DFT results

1. dissociation of Mo(acac)3* into Mo(acac)2* and acac* on Mo(110) with 9.1 preadsorbed H atoms per nm², 1.75 nm² cell, acac: acetylacetonate: RPBE//rev-vdW-DF2 energy barrier for the surface reaction from the adsorbed initial state 0.24 eV, energy of the activated complex relative to the reactant in the gas phase -0.37 eV
2. gas-phase dissociation La(NMe2)2(OH)⁻ → La(NMe2)2⁻ + OH: ωB97M-V//ωB97X-D3(BJ) (remark: not checked against measurements) dissociation energy (T = 0 K) 4.93 eV
3. ZnSnO₃ in the amorphous state, reaction Zn-O + H2 → Zn-H + H-O of one molecule with one Zn-O bond, 3 typical bonds, averaged: r2SCAN on r2SCAN+rVV10 geometries (remark: the same calculation in r2SCAN+rVV10 missed its lab check on reaction energies; a learned potential made the glass; the search is unsure in glasses with a metal; reducing the cations instead may be far more favourable; at some sites the attacked bond doesn't fully break; at some sites the energy may include a settling of the glass) energy of reaction from the separated gas molecule and glass, negative when energetically favored 1.37 eV
4. HCOOH* → COOH* + H*, Ru(0001), 1.3 chd nm⁻² precoverage, 1.59 nm² cell, chd: 1,3-cyclohexadiene: optB88-vdW//rev-vdW-DF2 (remark: not checked against measurements; the search may have missed a lower arrangement of the layer) reaction energy with each species adsorbed separately -0.71 eV
5. reaction Ru(chd)(CO)* → Ru(chd)* + CO* on Ru/Si-terminated CsCl-type RuSi(110) precovered with 14.4 Si per nm², 0.97 nm² cell, chd: 1,3-cyclohexadiene: r2SCAN+rVV10//rev-vdW-DF2 (remark: the same calculation in rev-vdW-DF2 missed its lab check on clean surfaces' barriers; the saddle has no imaginary mode on a rigid slab) difference in gas-referenced transition-state energy between the covered and clean surfaces (covered − clean) 0.45 eV
6. SiH₃Cl* dissociation into SiH₃* and Cl* on Si-terminated Mo₃Si(110) with 7.4 preadsorbed Br atoms per nm², supercell area of 1.35 nm²: harmonic transition-state theory on r2SCAN+rVV10//rev-vdW-DF2 (remark: the same calculation in rev-vdW-DF2 missed its lab check on clean surfaces' barriers; the layer rearranges into a higher form than its reference, and a lower one may exist) lg(k_fwd/s⁻¹) at 200 °C -2.9, lg(k_fwd/s⁻¹) at 300 °C -0.6, lg(k_fwd/s⁻¹) at 400 °C 1.0, log10 γ (reaction probability per gas-phase collision with the surface, no blocking by the layer, 300 °C) -13.3
7. free-standing fluorite (Fm-3m) CeO₂(111) slab with 6 cation layers, 1×2 cell, bare, 2 Y and 1 V_O per 102 Å² cell with Y substituted for Ce, dopants in the middle layers: PBEsol on r2SCAN+rVV10 geometries (remark: not checked against measurements) solution energy (taking up bixbyite Y2O3 and giving off fluorite CeO2) 0.358 eV per Y, magnitude of the doping-induced change in the vacuum-level step 0.10 eV
8. 4H-SiC, complex formed by scandium substituting for silicon and oxygen at an interstitial site, 4H polytype, charge 0, Cs symmetry, atom: the defect's O, with 1 C, 1 Si and 1 Sc as neighbours: DFT (r2SCAN) maximum eigenvalue of the atom's 3×3 on-site Hessian block (all other atoms frozen) 54.1 eV/Å², on-site force constant along the intermediate principal axis (all other atoms fixed) 21.0 eV/Å², minimum principal value of the onsite force-constant tensor Φ_ii (all other atoms clamped) 3.30 eV/Å²
9. oxygen vacancy (V_O) close to the interface of gallium-terminated GaAs(001) with HfO₂, 0.4 Å into the amorphous HfO2 from interface 2, the lower cation-terminated (001) face of GaAs against HfO2, at a site bonded to 2 Ga + 1 Hf: DFT (r2SCAN) (remark: one site in one model; one charge is only metastable; the same calculation in HSE06 missed its lab check) (+1/0) charge transition level above the VBM of GaAs -0.44 eV, (0/-1) charge transition level above the VBM of GaAs 1.45 eV, (0/-2) charge transition level above the VBM of GaAs 1.41 eV, (-1/-2) charge transition level above the VBM of GaAs 1.37 eV
10. 3R-MoS2 (space group R3m), Pd on Mo's site, with the pure elements as reservoirs: hybrid DFT (HSE06) (remark: a lower state may be missing; a hybrid suits this metal reservoir poorly; not checked against measurements) defect formation energy at mid-gap 5.08 eV, most stable charge state with the Fermi level at midgap -1 e, charge-state -1 formation energy (E_F at the VB maximum) 5.73 eV, charge-state -2 formation energy (E_F at the VB maximum) 6.88 eV
11. gallium nitride GaN, complex formed by magnesium substituting for gallium and lithium at an interstitial site, q = 0: DFT (r2SCAN) (remark: such values missed their lab check, which had only other elements) Ga 2p binding-energy shift from the defect-free crystal in the initial-state approximation (average of 4 atoms 2.7 Å from the defect center) 0.15 eV, Ga 2p E_B(defective) − E_B(pristine) in the initial-state picture for an atom 3.6 Å from the defect centre 0.24 eV, Ga 2p E_B(defective) − E_B(pristine) in the initial-state picture for an atom 4.0 Å from the defect centre -0.19 eV, Ga 2p E_B(defective) − E_B(pristine) in the initial-state picture for an atom 4.1 Å from the defect centre -0.18 eV
12. Br-covered Si(111) at 2.6 Br atoms/nm², starting from the clean (2×2) reconstruction with adatoms and rest atoms, 1.53 nm² supercell: r2SCAN+rVV10 back bonds broken per computational cell 0